Calculated properties

triclinic C₁₀H₇F₂MnO₂ (space group P1̄) by r2SCAN+rVV10 => shear modulus μ 6.5 GPa, E 16.8 GPa, transverse contraction ratio 0.29, density 1.87 g/cc, bulk modulus of elasticity 13.2 GPa, elastic anisotropy index Aᵁ 0.88
monoclinic NpS₂I₂ (space group C2/m), Mössbauer hyperfine parameters of 237Np by r2SCAN+rVV10 => δ(Np) relative to NpAl₂ 7 mm/s
tetragonal Ca₂Cu₄AuGe₃ (calcium copper gold germanide) (space group P4̄m2) by DFT-r2SCAN => plasma frequency 5.12 eV, root-mean-square Fermi velocity 6.98 ×10⁵ m/s, λ × ρ_0 13.8 ×10⁻¹⁶ Ω m², minimum unscreened plasma frequency 3.73 eV, largest principal plasma frequency 5.69 eV, electrical resistivity times electron mean free path (ρ·λ) for transport along the best axis 11.5 ×10⁻¹⁶ Ω m²
Y8Bi3SbTe4 (space group R-3m) by r2SCAN+rVV10 => abs(C_Q) for Sb 21.4 MHz, highest-frequency Sb NQR line 6.43 MHz
hexagonal NbMoGaC (niobium molybdenum gallium carbide) (space group P6₃mc) by DFT-r2SCAN => Fermi-level DOS projected onto Nb 4d orbitals (per eV per Nb atom) 0.78, Fermi-level DOS projected onto Mo 4d orbitals (per eV per Mo atom) 0.93, Fermi-level DOS projected onto Ga 4s orbitals (per eV per Ga atom) 0.075, Fermi-level DOS projected onto Ga 4p orbitals (per eV per Ga atom) 0.18, Fermi-level DOS projected onto C 2p orbitals (per eV per C atom) 0.11
Sc5Nb (space group Cmmm) by DFT-r2SCAN => distance between the nearest scandium and niobium atoms 3.10 Å, distance between nearest scandium atoms 3.11 Å
monoclinic AgHfSi₂O₇ (space group C2) by DFT-r2SCAN => magnetic moment per atom 0.0 Bohr magnetons per atom
rhombohedral Cs₂Pa₃ReO₁₂ (cesium protactinium rhenium oxide) (space group R3̄m) by DFT-r2SCAN => hole effective mass in the ab plane 3.1 mₑ, hole eff. mass (c direction) 2.8 mₑ
orthorhombic Np₂O(PO₄)₂ (space group Cmce) by r2SCAN shifted to the HSE06 gap => refractive index n (λ → ∞) 1.75, high-frequency relative permittivity 3.06, n(589 nm) 1.78, Δn (long-wavelength limit) 0.149, Δn(589 nm) 0.170, V_d 28
La3SnN2 (space group Pmmn) by r2SCAN+rVV10 => absorption cross section per unit volume of a small sphere in water from 400 to 700 nm 13 μm²/μm³, absorption cross section per unit volume of a small sphere in water from 700 to 1350 nm 6.0 μm²/μm³
BiIrS (space group P213) by DFT-r2SCAN => abs(C_Q) for S 1.18 MHz, highest-frequency S NQR line 0.590 MHz
BaInAmO4 (space group P21/c) by DFT-r2SCAN => atomic volume 16 Å³ per atom
orthorhombic intermetallic VRh₃Zn₂ (space group Cmmm) by DFT-r2SCAN => absorption cross section per unit volume of a small sphere in water from 400 to 700 nm 7.5 μm²/μm³, absorption cross section per unit volume of a small sphere in water from 700 to 1350 nm 3.1 μm²/μm³
tetragonal La₂Ni₃PdP₄ (lanthanum nickel palladium phosphide) (space group P4̄m2) by DFT-r2SCAN (remark: metallic, and in good metals electrons carry most of the heat) => B/G 2.00, speed of longitudinal sound waves 5.68 km s⁻¹, sound velocity v_T (shear mode) 3.11 km s⁻¹, Debye-averaged speed of sound 3.47 km s⁻¹, θ_D 409 K, κ_min 1.0 W/mK
ZrTi2Ni2Pd2As4 (space group Pm) by DFT-r2SCAN => shear modulus μ 60.5 GPa, E 159 GPa, transverse contraction ratio 0.31, density 7.62 g/cc, bulk modulus of elasticity 141 GPa, elastic anisotropy index Aᵁ 0.17
orthorhombic intermetallic Cu₂InSn (space group Amm2) by DFT-r2SCAN => real dielectric function ε_1(633 nm) -20, optical dielectric constant (imaginary part, 633 nm) 25